Task: estimate the harmonic transition-state theory on optB88-vdW//rev-vdW-DF2 result for the reaction MoCl5* + Al* → MoCl4* + AlCl* on Mo(321) (remark: the same calculation in rev-vdW-DF2 missed its lab check on barriers; the barrier may be far too high, as the path may not begin at the reactant's lowest pose).
Answer: log10 of the forward rate constant in s⁻¹ (200 °C, per site at unit coverages) 4.5, log10 of the forward rate constant in s⁻¹ (300 °C, per site at unit coverages) 5.9, log10 of the forward rate constant in s⁻¹ (400 °C, per site at unit coverages) 6.9 and log10 of the backward rate constant in s⁻¹ (300 °C, per site at unit coverages) -1.5

Task: estimate the harmonic transition-state theory on rev-vdW-DF2 result for the elementary step CH2C(O)CHCHCHCH* + O* → CH2C(O)CHCCHCH* + OH* on Rh(111) (remark: this method missed its lab check on barriers).
Answer: log10 of the forward rate constant in s⁻¹ (200 °C, per site at unit coverages) -0.9, log10 of the forward rate constant in s⁻¹ (300 °C, per site at unit coverages) 1.6, log10 of the forward rate constant in s⁻¹ (400 °C, per site at unit coverages) 3.4 and log10 of the backward rate constant in s⁻¹ (300 °C, per site at unit coverages) 2.8

Q: What does harmonic transition-state theory on rev-vdW-DF2 give for the reaction Ru(Me-amd)2(CO)2* + O* → Ru(CH3NC(CH2)NCH3)(Me-amd)(CO)2* + OH* on Ru(10-11) (Me-amd: N,N'-dimethylacetamidinate) (remark: this method missed its lab check on barriers; the barrier may be too low, as DFT didn't follow the whole path)?
A: The log10 of the forward rate constant in s⁻¹ (200 °C, per site at unit coverages) is 0.8, the log10 of the forward rate constant in s⁻¹ (300 °C, per site at unit coverages) is 2.9, the log10 of the forward rate constant in s⁻¹ (400 °C, per site at unit coverages) is 4.4 and the log10 of the backward rate constant in s⁻¹ (300 °C, per site at unit coverages) is 4.0.

Q: What does harmonic transition-state theory on optB88-vdW//rev-vdW-DF2 give for the reaction SiClN(CH3)2* → N(CH3)2* + SiCl* on Ru/Si-terminated CsCl-type RuSi(110) (remark: the same calculation in rev-vdW-DF2 missed its lab check on barriers)?
A: The log10 of the forward rate constant in s⁻¹ (200 °C) is 2.7, the log10 of the forward rate constant in s⁻¹ (300 °C) is 4.6, the log10 of the forward rate constant in s⁻¹ (400 °C) is 5.9 and the log10 of the backward rate constant in s⁻¹ (300 °C, per site at unit coverages) is 12.2.

Task: estimate the harmonic transition-state theory on optB88-vdW//rev-vdW-DF2 result for the reaction cyclo[CH2CH2CH2CHCH]* → cyclo[CH2CH2CHCHCH]* + H* on Ir(211) (remark: the same calculation in rev-vdW-DF2 missed its lab check on barriers).
Answer: log10 of the forward rate constant in s⁻¹ (200 °C) 10.9, log10 of the forward rate constant in s⁻¹ (300 °C) 11.3, log10 of the forward rate constant in s⁻¹ (400 °C) 11.6, log10 of the backward rate constant in s⁻¹ (300 °C, per site at unit coverages) 4.7 and log10 of the reaction probability per collision from the gas (300 °C) 0.0